* Ti<sub>2</sub>Rh<sub>9</sub>Zn [P4/mmm], neutral missing Zn atom, 48-site supercell: r2SCAN meta-GGA avg. 1NN radial relaxation around the defect (+ outward, − inward) -0.035 angstrom, maximum change in position of a host atom 0.045 angstrom
* Ba<sub>3</sub>Sc<sub>2</sub>Cu<sub>2</sub>O<sub>5</sub>S<sub>2</sub> [I4/mmm], neutral missing O atom (site 1 of 2), 28-site supercell: r2SCAN meta-GGA avg. 1NN radial relaxation around the defect (+ outward, − inward) -0.039 angstrom, maximum change in position of a host atom 0.045 angstrom
* Sc<sub>3</sub>Zr<sub>3</sub>FeBi<sub>2</sub> [P-62m], neutral missing Sc atom, 27-site supercell: r2SCAN meta-GGA avg. 1NN radial relaxation around the defect (+ outward, − inward) -0.025 angstrom, maximum change in position of a host atom 0.411 angstrom
* In<sub>7</sub>P<sub>2</sub>As<sub>2</sub>Sb<sub>3</sub> [I-4m2], neutral missing As atom, 28-site supercell: r2SCAN meta-GGA avg. 1NN radial relaxation around the defect (+ outward, − inward) -0.127 angstrom, maximum change in position of a host atom 1.054 angstrom
* Hf6N5 [C2/m], neutral N vacancy (site 2 of 3), 33-atom cell: r2SCAN meta-GGA avg. 1NN radial relaxation around the defect (+ outward, − inward) 0.009 angstrom, maximum change in position of a host atom 0.056 angstrom
* Ga<sub>2</sub>PSb [P1], neutral missing Ga atom (site 5 of 6), 24-site supercell: r2SCAN meta-GGA avg. 1NN radial relaxation around the defect (+ outward, − inward) -0.191 angstrom, maximum change in position of a host atom 0.515 angstrom
* Ca2SnGeTe4 [P2/m], neutral Ca vacancy (site 2 of 2), 32-atom cell: r2SCAN meta-GGA avg. 1NN radial relaxation around the defect (+ outward, − inward) 0.058 angstrom, maximum change in position of a host atom 0.105 angstrom
* TiMn<sub>4</sub>Sn [F-43m], neutral antisite Ti on the Mn sublattice, 24-site supercell: DFT (PBEsol) avg. 1NN radial relaxation around the defect (+ outward, − inward) 0.042 angstrom, maximum change in position of a host atom 0.049 angstrom
* Ba<sub>8</sub>Sb<sub>5</sub>Te [I-4], neutral missing Ba atom (site 2 of 2), 28-site supercell: r2SCAN meta-GGA avg. 1NN radial relaxation around the defect (+ outward, − inward) -0.025 angstrom, maximum change in position of a host atom 0.502 angstrom
* Hf2TiTe6 [P-3m1], neutral Te vacancy (site 1 of 3), 36-atom cell: r2SCAN+D3(BJ) avg. 1NN radial relaxation around the defect (+ outward, − inward) -0.007 angstrom, maximum change in position of a host atom 0.043 angstrom
* TaNb3Mo4 [Pmmm], neutral Mo vacancy (next to 6 Nb and 2 Ta), 32-atom cell: r2SCAN meta-GGA avg. 1NN radial relaxation around the defect (+ outward, − inward) -0.037 angstrom, maximum change in position of a host atom 0.044 angstrom
* Zn<sub>8</sub>SSe<sub>4</sub>Te<sub>3</sub> [Pm], neutral missing Te atom (site 2 of 3), 32-site supercell: r2SCAN meta-GGA avg. 1NN radial relaxation around the defect (+ outward, − inward) -0.112 angstrom, maximum change in position of a host atom 0.809 angstrom